{"compound": "Cu2NiAl", "space_group": "No. 225", "method": "GGA-PBEsol", "V/N [Å³ per atom]": 12}
{"compound": "ScIn2AlO6", "space_group": "No. 146", "method": "GGA-PBEsol", "V/N [Å³ per atom]": 11}